TASK gives an O vacancy near the interface of Hf0.5Zr0.5O2/SiO2 on Si(001) (1.1 Å into the amorphous Hf0.5Zr0.5O2 from interface 2, the first interface of SiO2 with Hf0.5Zr0.5O2, at a site bonded to 1 Hf + 2 Zr) (remark: one site in one model; a metastable level in HSE06; the same calculation in HSE06 missed its lab check) a transition level above valence band of Si (+1/0) of 0.76 eV. HSE06 gives Hf_Si close to the HfO<sub>2</sub>–Si(001) interface (1.3 Å into the Si from interface 2, the lower (001) face of Si against HfO2, at a site bonded to 4 Si) (remark: one site in one model; a metastable level; includes a wider rearrangement of the stack; not converged with the cell's size; its depth differs with its charge) a transition level above valence band of Si (+2/+1) of 1.13 eV, a transition level below conduction band of Si (+2/+1) of -0.01 eV, a transition level above valence band of amorphous HfO2 (+2/+1) of 3.99 eV and a transition level below conduction band of amorphous HfO2 (+2/+1) of 1.57 eV. HSE06 gives Cl added to a regular Si-Si bond near the nitridated SiO<sub>2</sub>/Si(001) interface (Si side of interface 1, d = 1.2 Å) (remark: one site in one model; this method missed its lab check) a transition level above valence band of Si (+1/-1) of 0.51 eV. TASK predicts that a Si vacancy near the interface of HfO<sub>2</sub>/SiO<sub>2</sub> on (001)-oriented Si (at a depth of 1.7 Å in the Si from interface 1, between its upper (001) surface and SiO<sub>2</sub>, site bound to 4 Si) (remark: one site in one model; one charge is only metastable; includes a wider rearrangement of the stack; not converged with the cell's size; the same calculation in HSE06 missed its lab check) has a transition level above valence band of Si (-1/-2) of 1.09 eV. r2SCAN gives a silicon vacancy (V_Si) in the vicinity of the Si(001)-Si<sub>2</sub>N<sub>2</sub>O interface (d = 0.9 Å into Si from interface 1, site coordinated by 2 N and 2 Si atoms) (remark: one site in one model; one charge is only metastable; a nearby site is lower; a lower state of another sort isn't counted; includes a wider rearrangement of the stack; the carrier is trapped on other atoms nearby; its rebonding leaves an atom further out short of a bond; the same calculation in HSE06 missed its lab check) a transition level above valence band of Si (+2/+1) of -0.15 eV and a transition level above valence band of Si (-1/-2) of 0.92 eV. TASK predicts that interstitial H near the Si(111)/Si<sub>3</sub>N<sub>4</sub> interface (depth of 5.4 Å in amorphous Si<sub>3</sub>N<sub>4</sub> from interface 1, 1 N neighbor(s) in charge state +1, 1 Si neighbor(s) in charge state -1) (remark: one site in one model; its depth differs with its charge; the same calculation in HSE06 missed its lab check) has a transition level above valence band of Si (+1/-1) of 0.61 eV. HISS predicts that a normal Si–Si bond carrying an added O atom close to the Si(001)/Si<sub>4</sub>O<sub>5</sub>N<sub>2</sub> interface (in the amorphous Si<sub>4</sub>O<sub>5</sub>N<sub>2</sub>, 0.1 Å away from interface 2) (remark: one site in one model; a metastable level in HSE06; the same calculation in HSE06 missed its lab check) has a transition level above valence band of Si (+2/+1) of 0.20 eV. HSE06 gives V_O near the interfaces of a ZrO<sub>2</sub>/SiO<sub>2</sub> bilayer on Si(001) (d = 0.1 Å on the amorphous ZrO<sub>2</sub> side of interface 3 (second SiO<sub>2</sub>/ZrO<sub>2</sub> interface), bonded to 1 Si and 2 Zr) (remark: one site in one model; one charge is only metastable; this method missed its lab check) a transition level above valence band of Si (+1/0) of -0.73 eV, a transition level below conduction band of Si (+1/0) of 1.85 eV, a transition level above valence band of amorphous ZrO2 (+1/0) of 2.57 eV, a transition level below conduction band of amorphous ZrO2 (+1/0) of 2.49 eV, a transition level above valence band of amorphous SiO2 (+1/0) of 3.12 eV and a transition level below conduction band of amorphous SiO2 (+1/0) of 4.35 eV.